First-principles data

We ran r2SCAN meta-GGA on monoclinic Fe5Ni2 [C2/m, no. 12] and found that its mean atomic volume is 12 Å³/atom. We ran r2SCAN meta-GGA on rhombohedral Sr2Mg2Zn15 [R-3m, no. 166] and found that its mean atomic volume is 17 Å³/atom. We ran r2SCAN meta-GGA on tetragonal Sr2AgScO4 [P4/mmm, no. 123] and found that its mean atomic volume is 17 Å³/atom. When tetragonal NdCr2Ge2N [P4/mmm, no. 123] is calculated with r2SCAN meta-GGA, the mean atomic volume is 16 Å³/atom. When orthorhombic Hf3IrN [Cmcm, no. 63] is calculated with r2SCAN meta-GGA, the mean atomic volume is 16 Å³/atom. We ran r2SCAN meta-GGA on orthorhombic Ho8PdCu8Pb7 [Fmm2, no. 42] and found that its mean atomic volume is 22 Å³/atom. When schreibersite (Fe2NiP) is calculated with r2SCAN meta-GGA, the mean atomic volume is 11 Å³/atom. When tetragonal La4Zn3Bi8 [I-42m, no. 121] is calculated with r2SCAN+rVV10, the mean atomic volume is 29 Å³/atom.